DFT results

## CsKPtF6 in P-31c
HSE06 results
computed band gap: 5.15 eV

## CaC2 in R-3m
r²SCAN results
computed band gap: 3.10 eV